First-principles data

compound & system & functional & remark & Bader charge of Kr [e] & largest displacement of an atom of the glass [Å] & strain energy of the glass [eV] \\
\hline
amorphous SiO2 (OH/Si = 1/6, modeled as Si36O75H6) & one Kr atom, site of lowest insertion energy in one supercell, nearest atom of the unperturbed glass 3.48 Å from its center, tightest contact Kr–O 3.50 Å, thermal motion neglected & r²SCAN+rVV10 & the glass is a bond-switching model & 0.01 & 0.04 & 0.00 \\
hydrogen-containing amorphous carbon (36 at.% H, cell formula C96H54) & one Kr atom, transition state with closest guest–host pair Kr···H at 2.14 Å, in one cell's bottleneck centred 1.64 Å from the nearest atom of the glass without the guest & r²SCAN+rVV10 & the glass is a bond-switching model & 0.00 & 0.55 & 0.81 \\
H-containing amorphous SiOCN (11 at.% H, simulated as Si40O40N18C10H14) & one Kr atom, at one cell's bottleneck, in a ring of 8 Si, 1 C, 2 N and 5 O atoms, centred 2.12 Å from the nearest atom of the undisturbed glass, closest contact Kr to H 2.40 Å, at the transition state & r²SCAN+rVV10 & the glass is a bond-switching model & 0.01 & 0.32 & 0.27 \\
vitreous SiO2 & one Kr atom, site of lowest insertion energy in one supercell, nearest atom of the unperturbed glass 3.26 Å from its center, tightest contact Kr–O 3.30 Å, thermal motion neglected & r²SCAN+rVV10 & a learned potential made the glass & 0.02 & 0.07 & 0.00 \\